- Ni-In-Sn compound Ni2InSn (space group Cmcm): DFT (PBEsol) bulk elastic modulus 129 GPa